DFT-r2SCAN predicts that C3 Co3 Sc2 V4 (C2/c, No. 15) has a V/N of 11.9 Å^3/atom. r2SCAN+U gives Br3 Pu1 Rb1 (Pnma, No. 62) a V/N of 35.4 Å^3/atom. DFT-r2SCAN predicts that HfIrPdGa (I-4m2) has a V/N of 15.8 Å^3/atom. DFT-r2SCAN gives As3 Ni12 V1 (P4/mmm, No. 123) a V/N of 11.2 Å^3/atom.